First-principles data

* MnBeZn2O4 [I-42m], on the lattice of MgBeZn2O4: DFT (r2SCAN) (remark: without LO-TO splitting) highest optical phonon frequency at Γ 691 1/cm